DFT results

At the DFT (PBE) level, MoNiSi (F-43m) (remark: without LO-TO splitting) shows a highest-frequency Γ mode without LO–TO splitting of 284 1/cm.